Simulation summary

Sn2TlRbCl6 (space group R3, #146), at the lattice parameters of RbTlPb2Cl6 | r²SCAN | lowest q = 0 optical phonon frequency ν_opt (minus sign if imaginary): 33.93 cm^-1
BiCaPO6 (space group P312, #149) | MACE-MPA-0 (machine-learned potential) | lowest q = 0 optical phonon frequency ν_opt (minus sign if imaginary): 93.91 cm^-1
PbBiVO5 (space group P-1), at 7.5 GPa | PBEsol | lowest q = 0 optical phonon frequency ν_opt (minus sign if imaginary): 51.09 cm^-1 | average high-frequency dielectric constant: 6.117 | direction-averaged n(0): 2.473
ScYSrTe4 (space group P2/m, #10), +1.6% (001) biaxial strain | PBEsol | lowest q = 0 optical phonon frequency ν_opt (minus sign if imaginary): 44.97 cm^-1
RhCdF6 (space group R-3, #148), at the lattice parameters of HgRhF6 | PBEsol | lowest q = 0 optical phonon frequency ν_opt (minus sign if imaginary): 103.8 cm^-1
RuCoCaGe2 (space group I-4m2, #119) | MACE-MPA-0 (machine-learned potential) | lowest q = 0 optical phonon frequency ν_opt (minus sign if imaginary): 116.8 cm^-1
SnNa2GeCl6 (space group R3, #146) | HSE06 | lowest q = 0 optical phonon frequency ν_opt (minus sign if imaginary): 37.09 cm^-1
LiPd2Au9 (space group P-3m1) | PBEsol | lowest q = 0 optical phonon frequency ν_opt (minus sign if imaginary): 51.46 cm^-1
InB3P2As2 (space group Cm, #8) | r²SCAN | lowest q = 0 optical phonon frequency ν_opt (minus sign if imaginary): 71.84 cm^-1
Ga2Pd2LaBa (space group P-3m1, #164) | PET-MAD-S 1.6 (machine-learned potential) | lowest q = 0 optical phonon frequency ν_opt (minus sign if imaginary): 54.52 cm^-1
2H-AlN, strained +3.38% in shear between [0001] and [11-20] | r2SCAN+D3(BJ) | lowest q = 0 optical phonon frequency ν_opt (minus sign if imaginary): 248.9 cm^-1 | average high-frequency dielectric constant: 4.192 | direction-averaged n(0): 2.047; vs experiment: unstrained AlN (P63mc): electronic permittivity = 4.6, refractive index = 2.15 (infrared)
HgCd4SeTe4 (space group I-4, #82), ε_[110] = +2.4%, uniaxial | Stillinger-Weber (force field) | lowest q = 0 optical phonon frequency ν_opt (minus sign if imaginary): 65.68 cm^-1
BeCdSi2As4 (space group I-4), -2.25% uniaxial strain along [001] | PET-OMAD-S (machine-learned potential) | lowest q = 0 optical phonon frequency ν_opt (minus sign if imaginary): 70.43 cm^-1
Cd2RbCsP2 (space group P4mm, #99) | PET-MAD-S 1.6 (machine-learned potential) | lowest q = 0 optical phonon frequency ν_opt (minus sign if imaginary): 62.88 cm^-1 | lattice thermal conductivity at 300 K, averaged over x, y and z: 1.879 W/m·K | κ_L (⊥ c, 300 K): 2.398 W/m·K | c-axis lattice thermal conductivity at 300 K: 0.840 W/m·K | lattice thermal conductivity (κ_xx + κ_yy + κ_zz)/3 at 300 K with one isotope per element: 1.893 W/m·K
SrMgPdSi2 (space group I-4m2) | PET-OMat-S (machine-learned potential) | lowest q = 0 optical phonon frequency ν_opt (minus sign if imaginary): 105.8 cm^-1
Zn2Mg3S3Se2 (space group R3m, #160), ε_[1-100] = -0.75%, uniaxial | r²SCAN | lowest q = 0 optical phonon frequency ν_opt (minus sign if imaginary): 34.62 cm^-1
In2Ge2S7 (space group Fd-3m, #227) | MACE-MPA-0 (machine-learned potential) | lowest q = 0 optical phonon frequency ν_opt (minus sign if imaginary): -52.61 cm^-1
SnHg2SiP4 (space group I-4, #82) | r²SCAN | lowest q = 0 optical phonon frequency ν_opt (minus sign if imaginary): 39.48 cm^-1
CdCa2P2 (space group P3m1, #156) | r²SCAN | lowest q = 0 optical phonon frequency ν_opt (minus sign if imaginary): 112.1 cm^-1 | lattice thermal conductivity at 300 K, averaged over x, y and z: 2.176 W/m·K | c-axis lattice thermal conductivity at 300 K: 2.058 W/m·K | lattice thermal conductivity (κ_xx + κ_yy + κ_zz)/3 at 300 K with one isotope per element: 2.193 W/m·K
ZrTa2Si2C5 (space group P3m1, #156), at the lattice parameters of Ta2TiSi2C5 | PET-MAD-S 1.6 (machine-learned potential) | lowest q = 0 optical phonon frequency ν_opt (minus sign if imaginary): 51.33 cm^-1
TlLi2AsI6 (space group R-3, #148), ε_[0001] = -1%, uniaxial | r²SCAN | lowest q = 0 optical phonon frequency ν_opt (minus sign if imaginary): 31.39 cm^-1 | average high-frequency dielectric constant: 5.333 | direction-averaged n(0): 2.309
Zn2Ni3Cr (space group P4/mmm, #123) | HSE06 | lowest q = 0 optical phonon frequency ν_opt (minus sign if imaginary): 104.6 cm^-1
RuMgAs (space group P4/nmm, #129) | PBEsol | lowest q = 0 optical phonon frequency ν_opt (minus sign if imaginary): 123.4 cm^-1 | 300 K lattice-scattering resistivity in the basal plane: 56.64 uOhm cm | ρ_ph(300 K) along c: 183.6 uOhm cm | λ_ep: 1.070 | mean free path of electrons at 300 K: 2.287 nm
FeC2N2S2 (space group C2/m, #12), ε_[100] = +0.75%, uniaxial | rVV10 (remark: not the ground state) | lowest q = 0 optical phonon frequency ν_opt (minus sign if imaginary): 119.0 cm^-1